First-principles data

formula  space group  system  functional  remark  result
gas-phase dissociation SnF4(py) → SnF3(py) + F  -  py: pyridine  r2SCAN-D4//ωB97X-D3(BJ)  not checked against measurements  dissociation energy at 0 K 4.77 eV
a Si dangling bond (backed by two Si and one Ge) near the interface of HfO2/SiO2 on Si0.75Ge0.25(001) strained to Si  -  0.5 Å into the Si0.75Ge0.25 from interface 1, the upper (001) face of Si0.75Ge0.25 against SiO2  HISS  one site in one model; shallow levels aren't counted  stable defect charge at E$_F$ − E$_V$ = 0, with E$_V$ that of Si$_{0.75}$Ge$_{0.25}$ 0.00 e; thermodynamically stable charge state at E$_F$ = E$_{CBM}$ in Si$_{0.75}$Ge$_{0.25}$ -1 e
the reaction CH3CH* → CH2CH* + H* on Si-terminated Mo5Si3(110)  -  -  optB88-vdW//rev-vdW-DF2  not checked against measurements  reaction energy at infinite separation of the adsorbed species -0.07 eV
aqueous Al(OH)F(H$_2$O)-OAl(OH)$_2$(H$_2$O) + HF + H$_3$O⁺ reaction (Al–O cleavage, Al$_2$O$_3$ cluster model)  -  3 further explicit waters, etchant at 1 mol/L, its parts already together, a path on which the metal first binds the new group  PBE0-D3(BJ)/SMD//B3LYP-D4  this method missed its lab check; the metal has fewer neighbors than in many solids, so may react far more easily than its film; the metal may hold too few waters; ωB97M-V's barriers on metals are below measured ones; forms with a further bridge, which can be much lower, were left out  ΔG‡ at 25 °C (maximum rise in G from the reactants or any prior minimum) 47.8 kJ/mol; log10 of the per-bond transition state theory rate in s⁻¹ at 25 °C with 1 M preformed etchant complex 4.4
clean (001)-oriented monoclinic HfO$_2$ surface  -  S atom (in SH; bonded to H, and to Hf of the surface; accepting an H bond from O) of reacted H2S (split into SH (on Hf) and H (on O)), coverage 0.95 per nm²  HSE06 ΔSCF on r2SCAN+rVV10 geometries  not checked against measurements; the surface is metastable, as it has a lower form; other products may be lower  S 2p3/2 BE shift from S with 2 bonded H neighbors in H$_2$S vapor -2.47 eV
CaSi (calcium monosilicide)  No. 63  Si on Ca's site paired with one Ca vacancy  RPBE  the same calculation in r2SCAN missed its lab check on diffusion in compounds; a lower path may exist  activation energy for migration along [100] 0.83 eV; diffusion activation energy Q along the a axis, defect formation plus migration, stoichiometric composition at 300 °C 3.87 eV; migration barrier along b 0.83 eV; activation energy for diffusion along b (formation + migration), stoichiometric crystal at 300 °C 3.87 eV; migration barrier along c 0.73 eV; activation energy for diffusion along c (formation + migration), stoichiometric crystal at 300 °C 3.78 eV
gas-phase dissociative electron attachment e⁻ + SiF(NHMe) → Si(NHMe) + F⁻  -  -  B2GP-PLYP-D3(BJ)//ωB97X-D3(BJ)  not checked against measurements  thermochemical threshold at 0 K 2.91 eV
O vacancy occupied by a single H atom in amorphous In-Ga-Zn-O (In:Ga:Zn = 1:1:2)  -  mean over 4 sites with 2 In + 2 Zn around the site  HSE06 hybrid DFT  a learned potential made the glass; not checked against measurements; the RPA puts such levels lower in energy; some of its traps are shallow in r2SCAN, and may ionise in a larger cell  transition level ε(-/+) measured down from the CBM -0.56 eV; +1/-1 defect level depth below the conduction band edge (positive = below E$_C$), after any hop to a lower-energy site in each charge state -0.82 eV
rutile titania  -  H–H complex (H$_\text{i}$–H$_\text{i}$), charge 0, spin 1, about C1 symmetry  PBEsol on HSE06 geometries  -  total spin-up minus spin-down population of the H atoms 0.00 electrons; total spin-up minus spin-down population of the O atoms 0.05 electrons; total spin-up minus spin-down population of the Ti atoms 1.95 electrons
neutral Pb atom interacting with a neutral Bi atom in vacuum  -  lowest electronic state found, relative to the separate atoms  scalar-relativistic ωB97M-V  not checked against measurements; lacks spin-orbit coupling, which matters here  E$_{int}$ at R = 1.2 Å 188.1 eV; E$_{int}$ at R = 1.3 Å 122.2 eV; E$_{int}$ at R = 1.4 Å 79.93 eV; E$_{int}$ at R = 1.5 Å 52.38 eV; E$_{int}$ at R = 1.6 Å 34.22 eV; E$_{int}$ at R = 1.8 Å 13.95 eV
the reaction SiH4* → SiH3* + H* on Ni-terminated δ-Ni2Si(100) (axes b < a < c)  -  -  r2SCAN+rVV10//rev-vdW-DF2  not checked against measurements  reaction energy at infinite separation of the adsorbed species -0.53 eV
CaCu5-type YCu5  P6/mmm  r2SCAN structure  PBEsol + Boltzmann transport with a constant relaxation time  the same calculation in r2SCAN missed its lab check on Hall coefficients for a constant mean free path; so anisotropic that a polycrystal's value can lie far from the mean  weak-field ordinary Hall coefficient at 295 K with the magnetic field along the a axis -0.735 ×10⁻¹⁰ m³/C; weak-field ordinary Hall constant at 295 K for a c-axis field (positive if hole-like) -4.95 ×10⁻¹⁰ m³/C; direction-averaged ordinary low-field Hall coefficient R$_H$ at 295 K (negative for electrons) -2.14 ×10⁻¹⁰ m³/C
interstitial C in a stack of monoclinic ZrO2(010) between TiN(001) electrodes with 5.5 more O per nm²  -  1.3 Å from the electrode's outer plane at interface 1, 9.2×10¹³ per cm²  HSE06 hybrid DFT  one site in one model; not checked against measurements  formation energy at the electrode's Fermi level (against graphite) 2.15 eV
adsorbed SiCl$_3$F on Si-terminated tetragonal MoSi$_2$(112)  -  -  optB88-vdW//rev-vdW-DF2  the same calculation in rev-vdW-DF2 missed its lab check  adsorption energy E$_{ads}$ (negative = bound) -0.49 eV; ΔE$_{form}$ (ref. HF(g), SiH$_4$(g), HCl(g), H$_2$(g)) -4.26 eV
the 180° domain wall on (100) in polar orthorhombic (Pca21) Hf0.5Zr0.5O2  -  with the tetragonal pattern kept and the polar layers in register, cations ordered in planes that alternate along c, at +2% biaxial strain across the polar axis  r2SCAN meta-GGA  not checked against measurements  areal energy density of the domain wall 170.4 mJ/m²; wall-migration barrier for the entire wall advancing one step, each O staying in its own cation tetrahedron 94.3 mJ/m²; polarization change across the domain wall, O staying in its cation tetrahedron 86.3 μC/cm²
otherwise Br-passivated Si(001)-2×1 surface  -  reaction PH3(g) → PH2* + H* (dissociative adsorption) at the two atoms of one dimer (bare Si and bare Si), 2.36 nm² cell  transition-state theory on HSE06-D3(BJ)//r2SCAN+rVV10 with a ωB97M-V cluster correction  r2SCAN+rVV10 missed its lab check on barriers  log10 of the rate constant in s⁻¹ from the adsorbed state at 1000 °C 9.1
elementary step CH$_3$NC* + * → CH$_2$NC* + H* on Co(0001)  -  -  rev-vdW-DF2  -  d(C–H) at the transition state for the bond being cleaved 1.59 angstrom; modulus of the imaginary harmonic frequency of the transition structure on a rigid slab 913 cm⁻¹; net Bader charge of the adsorbate at the transition state -0.76 e; ZPE(TS) − ZPE(reactant state) -0.15 eV
clean 2×1 surface of pseudomorphic Si$_{0.5}$Ge$_{0.5}$(001) with the Si in-plane lattice parameter (in-plane strain −2.0%)  -  reaction AsH3(g) → AsH2* + H* (dissociative adsorption) at the two atoms of one dimer (bare Ge and bare Ge), 2.36 nm² cell  transition-state theory on HSE06-D3(BJ)//r2SCAN+rVV10  r2SCAN+rVV10 missed its lab check on barriers; one random arrangement of the alloy  log10 of the rate constant in s⁻¹ from the adsorbed state at 800 °C 8.5; log10 of the rate constant in s⁻¹ from the adsorbed state at 1000 °C 9.2
p(2×2)-O/Ir(111) (0.25 ML, fcc hollow)  -  C atom (in C4F5; bonded to F and C, and to O of the surface) of reacted hexafluorobutadiene (split into F (on Ir) and C4F5 (on Ir and O)), coverage 0.98 per nm²  RPBE ΔSCF on r2SCAN+rVV10 geometries  its lab check passed, but had no case like this; other products may be lower  C 1s core-level binding energy (CLBE, Fermi-level reference, aligned to one measured peak) 287.60 eV
InGaZnO$_4$ in a low-density amorphous state at 5.24 g/cm³  -  Zn atom (bonded to 4 O; 2.45 Å from the defect) at interstitial H (charge -1; as a hydroxyl; nearest metals Ga at 2.4 Å, Zn at 2.5 Å, Zn at 2.5 Å, In at 2.6 Å and In at 3.1 Å)  HSE06 on r2SCAN geometries  such values missed their lab check; a learned potential made the glass; metals trap two of the electrons, and in HSE06 such forms are almost never as stable as charge +1; includes a lasting rearrangement of the glass  zinc-67 quadrupolar coupling C_Q 28.1 MHz
the reaction CH3CH2C(O)CHCHCHC* → CH3CH2C(O)CHCCHC* + H* on Ru(0001)  -  -  rev-vdW-DF2  -  d(C–H) at the transition state for the bond being cleaved 1.57 angstrom; modulus of the imaginary harmonic frequency of the transition structure on a rigid slab 819 cm⁻¹; net Bader charge of the adsorbate at the transition state -1.12 e; ZPE(TS) − ZPE(reactant state) -0.11 eV
amorphous Si$_3$N$_4$ bearing 4.3 fluorine atoms and 4.3 NH groups per square nanometer  -  reaction MoF6 → MoF5* + F* (opening one of the surface's Si-N bonds), 1.16 nm² cell, gas at 10 Pa  transition-state theory on r2SCAN+rVV10  this method missed its lab check on sticking probabilities; a higher saddle may lie on the way; its edge-sharing tetrahedra may be unusually reactive; no saddle was found; one patch of a glass that a learned potential made; the product can fall back, so it assumes a further step that takes 1 s; the slab has a lower form  log10(r$_{net}$ / s⁻¹) per site at 150 °C, competing reactions neglected 0.5; log10(r$_{net}$ / s⁻¹) per site at 250 °C, competing reactions neglected -2.0; log10(r$_{net}$ / s⁻¹) per site at 350 °C, competing reactions neglected -3.7; log10(r$_{net}$ / s⁻¹) per site at 450 °C, competing reactions neglected -4.9
aqueous conversion of [CeF4(OH)(H2O)]²⁻ (octahedral, doublet) to [CeF4(OH)(H2O)2]²⁻ (capped octahedral, doublet)  -  balanced by liquid water  ωB97M-V/SMD//B3LYP-D4 with 12 explicit outer waters and a learned potential's vibrations  not checked against measurements; unsure by about 10 kJ/mol  standard Gibbs free energy change at 25 °C 13.0 kJ/mol
elementary step CCCHO* + * → CHCC* + O* on Rh(211)  -  -  optB88-vdW//rev-vdW-DF2  the same calculation in rev-vdW-DF2 missed its lab check  E$_a$ from the adsorbed reactant 1.05 eV
neutral O atom interacting with a neutral Co atom in vacuum  -  lowest electronic state found, the interaction energy over the bare nuclei's repulsion  scalar-relativistic r2SCAN  not checked against measurements; r2SCAN's free Co atom has a configuration that isn't the lowest in CCSD(T)  V(r)/[Z₁Z₂e²/(4πε₀r)] at a separation of 0.7 Å 0.0258; V(r)/[Z₁Z₂e²/(4πε₀r)] at a separation of 0.8 Å 0.0165; V(r)/[Z₁Z₂e²/(4πε₀r)] at a separation of 0.9 Å 0.0104; V(r)/[Z₁Z₂e²/(4πε₀r)] at a separation of 1 Å 0.00610; V(r)/[Z₁Z₂e²/(4πε₀r)] at a separation of 1.1 Å 0.00297; V(r)/[Z₁Z₂e²/(4πε₀r)] at a separation of 1.2 Å 0.000788
HfO$_2$:Sr (Pca2₁, 6.25% cation-site substitution, 3.12% of O sites vacant for charge balance)  -  (111) film at +2% biaxial strain, one quasi-random Hf30Sr2O62 cell, single domain, axis 1 the long one and 3 along the polarization as counted from fluorite  r2SCAN meta-GGA  not checked against measurements; the polar phase is strongly distorted  d$_{33}$,eff of a clamped film along the film normal 2.43 pm/V
bare copper(111)  -  RuO4 adsorbed on a full inhibitor layer of aniline (bound by aniline → C6H6N* + ½ H2; 5.4 per nm²), 1.48 nm² cell  r2SCAN+rVV10  -  closest O···H contact, O of the molecule to H of an inhibitor 2.44 angstrom; elevation of the precursor's Ru above the highest non-hydrogen atom of the undisturbed layer 3.1 angstrom; Q$_{Bader}$(adsorbate) -0.40 e
oxygen vacancy with 2 incorporated hydrogen atoms near the interface of amorphous HfO$_2$ on amorphous InGaZn$_4$O$_7$  -  5.4 Å into the amorphous HfO2 from interface 1  r2SCAN meta-GGA  one site in one model; the defect moves or rebonds away from this site; a lower structure may be missing; the passivant doesn't stay bonded at the defect; not checked against measurements  binding energy of 2 H relative to free atoms (positive = bound), with the Fermi level at the valence band maximum of amorphous InGaZn$_4$O$_7$ 8.63 eV; binding energy of 2 H relative to free atoms (positive = bound), with the Fermi level at midgap of amorphous InGaZn$_4$O$_7$ 7.31 eV; −ΔE for the capture of 2 free H atoms, E$_F$ at the CBM of a-InGaZn$_4$O$_7$ 5.99 eV
amorphous In-Ga-Zn oxide (In:Ga:Zn = 4:2:3)  -  In atom (neighbours O at 2.02, 2.13, 2.17, 2.26 and 2.31 Å; H at 1.92 Å; nearest metal Ga at 3.10 Å; 1.92 Å from the defect) at an O vacancy holding one H (charge +1; as H on metal; the missing O was bonded to 3 In and 1 Zn; nearest metals In at 2.1 Å, In at 2.3 Å, Zn at 2.3 Å, In at 2.4 Å and Zn at 3.2 Å)  r2SCAN ΔSCF  not checked against measurements; a learned potential made the glass; without the cell's charged background, about 0.2 eV higher per unit of positive charge  In 3d binding energy relative to the average for indium in the defect-free film -0.03 eV
CH$_3$CO* on mixed Ru/Si-terminated RuSi(110) (CsCl structure)  -  -  rev-vdW-DF2  -  net QTAIM charge on the adsorbate -0.31 e; adsorbate-induced work function change, one adsorbate per 0.97 nm² -0.39 eV; maximum harmonic vibrational wavenumber of the adsorbate 3029 cm⁻¹
the fcc Cu(111) / about 10 Å of melt-quenched W2B / fcc Cu(111) junction  -  the lowest in energy of 3 small samples, listed from the bottom up, close-packed rows parallel, the two leads aligned  PBEsol + Landauer transport  the same calculation in r2SCAN missed its lab check on sharp joins of pure metals; a learned potential made the glass; the film has reacted with the leads  resistance–area product (RA) 2.19 fΩ m²; average electron reflection coefficient 70.9 %; Landauer G/A 0.3242 ×10¹⁵ S/m²
elementary step SiI* → I* + Si* on C54-TiSi$_2$(111) with Si termination  -  -  optB88-vdW//rev-vdW-DF2  not checked against measurements; the surface itself rearranges  reaction energy at infinite separation of the adsorbed species -0.22 eV